Formula, Symmetry, Functional, Result
titanium(III) oxide, Cm, hybrid DFT (HSE06), sizes of the largest moments within atomic spheres (Ti) 0.67 μB
MgCoSn2V3P6O24, P1, hybrid DFT (HSE06), sizes of the largest moments within atomic spheres (Co) 2.58 μB; sizes of the largest moments within atomic spheres (V) 1.52 μB